Cs2MgU2Te6 in C2/m was studied in r2SCAN+rVV10, where its total magnetic moment per atom equals 0.36 μB/atom.
Within r2SCAN shifted to the HSE06 gap + SOC, Pb2CdBr6 in P-3 is found to have a long-wavelength refractive index of 2.23, an electronic dielectric constant of 4.95, a refractive index at a wavelength of 589 nm of 2.35, a Δn(λ → ∞) of 0.106, a birefringence at a wavelength of 589 nm of 0.132 and a reciprocal dispersive power of 13.
CeAuI5 in C2/c was studied in r2SCAN+rVV10, where its average Bader volume of Ce equals 20.0 Å^3, its average Bader volume of Au equals 29.3 Å^3 and its average Bader volume of I equals 47.9 Å^3.
YHfP2 in R-3m was studied in r2SCAN, where its mean ε2 over 800–2500 nm (interband only, no Drude term) equals 6.8.